DFT results

r2SCAN, quasi-harmonic to first order predicts that monoclinic Sc2Ti2N3 (No. 12) has an average linear CTE at 300 K (r2SCAN) of 6.5 ×10⁻⁶ K⁻¹, a mean linear CTE (300–1000 K, r2SCAN) of 8.0 ×10⁻⁶ K⁻¹, an average Grüneisen parameter at 300 K (r2SCAN) of 1.36 and an αV BT (300 K, r²SCAN) of 3.59 MPa/K.
r2SCAN, quasi-harmonic to first order gives Ti5InSb2 (I4/mcm) an average linear CTE at 300 K (r2SCAN) of 10.2 ×10⁻⁶ K⁻¹, a mean linear CTE (300–1000 K, r2SCAN) of 10.9 ×10⁻⁶ K⁻¹, an average Grüneisen parameter at 300 K (r2SCAN) of 1.69 and an αV BT (300 K, r²SCAN) of 3.60 MPa/K.